Simulation summary

Within r2SCAN+D3(BJ), BiAsSTe2 (#160) (on the lattice of BiSbSTe2) is found to have an average distance from each atom to its closest neighbor of 2.925 Å and a mean bond length between the As site and its 6 nearest neighbours of 2.809 Å.
Within DFT (LDA), cadmium antimonide (#61) (+1.5% biaxial strain in the (001) plane, other dimensions held) is found to have an average distance from each atom to its closest neighbor of 2.802 Å, a distance from cadmium to the closest atom in its first coordination shell of 2.802 Å and a longest center-to-vertex distance in the Cd coordination polyhedron of 3.077 Å.
γ-copper(I) bromide (+2% biaxial strain in the (111) plane, other dimensions held) was studied in DFT-PBE, where its average distance from each atom to its closest neighbor equals 2.509 Å, its distance from copper to the closest atom in its first coordination shell equals 2.509 Å and its longest center-to-vertex distance in the Cu coordination polyhedron equals 2.511 Å.
Within PBE+D3(BJ), TaWSe4 (P-6m2) (+1.5% biaxial strain in the (0001) plane, other dimensions held) is found to have an average distance from each atom to its closest neighbor of 2.577 Å, a distance from tantalum to the closest atom in its first coordination shell of 2.593 Å and a longest center-to-vertex distance in the Ta coordination polyhedron of 2.593 Å.
InAgO (P4/mmm) (on the lattice of InNaO) was studied in DFT-PBE, where its average distance from each atom to its closest neighbor equals 2.306 Å and its mean bond length between the Ag site and its 4 nearest neighbours equals 2.421 Å.
In9Al2GaTe3Se9 (#157) (+2% biaxial strain in the (0001) plane, other dimensions held) was studied in PBE+D3(BJ), where its average distance from each atom to its closest neighbor equals 2.674 Å, its distance from gallium to the closest atom in its first coordination shell equals 2.641 Å and its longest center-to-vertex distance in the Ga coordination polyhedron equals 2.719 Å.
Ba2ZnAsBi (#46) (+2.4% uniaxial strain along [100], other dimensions held) was studied in DFT-PBE, where its average distance from each atom to its closest neighbor equals 2.985 Å, its distance from bismuth to the closest atom in its first coordination shell equals 2.927 Å and its longest center-to-vertex distance in the Bi coordination polyhedron equals 2.927 Å.
CsLiH4SO5 (#8) (+3% biaxial strain in the (001) plane, other dimensions held) was studied in DFT-PBE, where its average distance from each atom to its closest neighbor equals 1.448 Å, its distance from lithium to the closest atom in its first coordination shell equals 1.983 Å and its longest center-to-vertex distance in the Li coordination polyhedron equals 2.049 Å.
A sheet of FeSe (+2% uniaxial strain along a shortest lattice vector, other dimensions held) was studied in DFT-PBE (remark: doubtful), where its average distance from each atom to its closest neighbor equals 2.308 Å, its thickness t measured between outermost atomic centres equals 2.752 Å, its distance from selenium to the closest atom in its first coordination shell equals 2.308 Å and its longest center-to-vertex distance in the Se coordination polyhedron equals 2.319 Å.
ruthenium disulfide (#205) (on the lattice of FeS2) was studied in DFT-PBEsol, where its average distance from each atom to its closest neighbor equals 2.134 Å and its mean bond length between the Ru site and its 6 nearest neighbours equals 2.231 Å.
Within DFT (LDA), TiW2HfSi4 (Pmm2) (+2.4% biaxial strain in the (001) plane, other dimensions held) is found to have an average distance from each atom to its closest neighbor of 2.611 Å, a distance from hafnium to the closest atom in its first coordination shell of 2.756 Å and a longest center-to-vertex distance in the Hf coordination polyhedron of 3.040 Å.
Al5BP6 (#8) (on the lattice of Ga5BP6) was studied in DFT-PBEsol, where its average distance from each atom to its closest neighbor equals 2.187 Å and its mean bond length between the Al site and its 4 nearest neighbours equals 2.350 Å.
Within DFT-PBEsol, HfZrSi2O8 (#21) (on the lattice of HfZrTi2O8) is found to have an average distance from each atom to its closest neighbor of 1.893 Å and a mean bond length between the Si site and its 6 nearest neighbours of 1.908 Å.
GaAl3N4 (#6) (+2.25% biaxial strain in the (001) plane, other dimensions held) was studied in DFT-PBEsol, where its average distance from each atom to its closest neighbor equals 1.920 Å, its distance from gallium to the closest atom in its first coordination shell equals 1.962 Å and its longest center-to-vertex distance in the Ga coordination polyhedron equals 1.993 Å.
LaPtSn (#216) (on the lattice of ThPtSn) was studied in DFT-r2SCAN, where its average distance from each atom to its closest neighbor equals 2.943 Å and its mean bond length between the La site and its 4 nearest neighbours equals 2.943 Å.
Within DFT-PBEsol, berlinite (aluminum phosphate) (#152) (+3% uniaxial strain along [11-20], other dimensions held) is found to have an average distance from each atom to its closest neighbor of 1.570 Å, a distance from oxygen to the closest atom in its first coordination shell of 1.534 Å and a longest center-to-vertex distance in the O coordination polyhedron of 1.536 Å.
Within DFT-PBEsol, Mg2SnSiO6 (#146) (on the lattice of Mg2SnGeO6) is found to have an average distance from each atom to its closest neighbor of 1.911 Å and a mean bond length between the Si site and its 6 nearest neighbours of 1.850 Å.
Within DFT-PBE, In2GaAlO6 (R3) (+2.25% uniaxial strain along [0001], other dimensions held) is found to have an average distance from each atom to its closest neighbor of 1.997 Å, a distance from indium to the closest atom in its first coordination shell of 2.138 Å and a longest center-to-vertex distance in the In coordination polyhedron of 2.346 Å.
Within DFT-PBE, germanium disulfide (#122) (+3% uniaxial strain along [110], other dimensions held) is found to have an average distance from each atom to its closest neighbor of 2.254 Å, a distance from germanium to the closest atom in its first coordination shell of 2.254 Å and a longest center-to-vertex distance in the Ge coordination polyhedron of 2.256 Å.
Within DFT-PBE, Sn4CdSTe4 (#160) (on the lattice of Sn4GeSTe4) is found to have an average distance from each atom to its closest neighbor of 3.018 Å and a mean bond length between the Cd site and its 6 nearest neighbours of 3.009 Å.
NbMoCSi (#160) (-3.6% biaxial strain in the (11-20) plane, other dimensions held) was studied in DFT-r2SCAN, where its average distance from each atom to its closest neighbor equals 2.206 Å, its distance from carbon to the closest atom in its first coordination shell equals 2.069 Å and its longest center-to-vertex distance in the C coordination polyhedron equals 2.144 Å.
Within DFT-PBEsol, Ge2CO6 (#5) (+1.5% shear strain between [010] and [100]) is found to have an average distance from each atom to its closest neighbor of 1.547 Å, a distance from oxygen to the closest atom in its first coordination shell of 1.393 Å and a longest center-to-vertex distance in the O coordination polyhedron of 1.739 Å.
yttrium arsenide (#225) (on the lattice of LaAs) was studied in DFT-PBEsol, where its average distance from each atom to its closest neighbor equals 3.055 Å and its mean bond length between the Y site and its 6 nearest neighbours equals 3.055 Å.
Al2PI (#187) (on the lattice of Al2PBr) was studied in rev-vdW-DF2, where its average distance from each atom to its closest neighbor equals 2.480 Å and its average distance from the I site to its first coordination shell equals 2.633 Å.